{"formula": "SiCl(CH3)3 + SiH3N(CH3)2 → Si(CH3)3(N(CH3)2) + SiH3Cl (ligand exchange, gas phase)", "xc": "ωB97X-D3(BJ)", "R_Si–Cl (reacting bond in reactant 1) [Å]": 2.08, "Si–Cl Mayer bond order in the first reactant (reacting bond)": 1.09, "net charge on the Si atom in reactant 1 by Hirshfeld partitioning [e]": 0.39, "R_Si–N (reacting bond in reactant 2) [Å]": 1.72, "MBO of the reacting Si–N bond in reactant 2": 1.11, "Hirshfeld charge of the silicon atom in the second reactant [e]": 0.34}
{"formula": "product complex of the gas-phase ligand exchange SiHCl3 + Al(N(CH3)2)3 → SiHCl2N(CH3)2 + Al(N(CH3)2)2Cl", "case": "singlet spin state", "xc": "ωB97X-D3(BJ)", "Si-Cl internuclear distance for the bond broken in going from reactants to products [Å]": 4.04, "Mayer bond order of the Si–Cl bond broken in the reaction": 0.00, "Al-N internuclear distance for the bond broken in going from reactants to products [Å]": 1.97, "Mayer bond order of the Al–N bond broken in the reaction": 0.63, "Si-N bond distance (bond that forms during the reaction) [Å]": 1.85, "Si-N Mayer bond order (bond formed by the reaction)": 0.83}
{"formula": "gaseous SiCl2", "case": "name: silicon dichloride", "xc": "ωB97X-D3(BJ)", "r(Si-Cl) (center to ligand) [Å]": 2.071, "Cl–Si–Cl angle [deg]": 101}
{"formula": "gas-phase oxidative-addition pathway from Pt(CH3)2 + SiH2Cl2 to Pt(SiH2Cl)(CH3)2Cl", "xc": "ωB97X-D3(BJ)", "Si–Cl distance in the product (broken bond) [Å]": 3.73, "MBO of the broken Si–Cl bond in the product": 0.04, "length of the new platinum–silicon bond in the reaction product [Å]": 2.25, "Mayer bond order between the newly bonded Pt and Si atoms in the product": 0.99, "length of the new platinum–chlorine bond in the reaction product [Å]": 2.31, "Mayer bond order between the newly bonded Pt and Cl atoms in the product": 0.79}